Simulation summary

r²SCAN molecular dynamics gives the recoil ejection of Si from the surface of bare C54-TiSi2(001) (kick 25° from the outward normal at a random open azimuth to the Si atom, which has 4 Si-Ti and 3 Si-Si bonds to the surface and is outermost, 1.57 nm² cell at 0 K, one trajectory after a recoil of 8.072 eV) an E_kin,⊥ of the Si atom at 67.03 fs of 1.62 eV, an E_kin,⊥ of the Si atom at 84.95 fs of 1.02 eV, an E_kin,⊥ of the Si atom at 104.61 fs of 0.67 eV and an E_kin,⊥ of the Si atom at 130.42 fs of 0.48 eV.